First-principles data

Crystal & Symmetry & Case & Method & Mean interatomic distance between gold and its 2 nearest neighbouring atoms [Å] \\
\hline
Ca4AgAuN2 & Amm2 & 1 + 1 superlattice & DFT-r2SCAN & 2.829 \\